Calculations on the (101) surface of YMn2Si2 (I4/mmm) (ending in half a plane of Y over Mn) with r2SCAN yield a work function of 3.30 eV.

Calculations on orthorhombic InCuRhCa₂(0 1 1) (No. 44) (Ca termination above Cu) with r2SCAN yield a work function of 2.93 eV.

With r2SCAN, we obtain for trigonal Al₂TbSi₂(10-11) (No. 164) (Al termination above Si) a work function of 3.50 eV.

With r2SCAN, we obtain for the (001) surface of La2CuSbS6 (P21/c) (ending in 2 S over CuSb) a work function of 5.47 eV.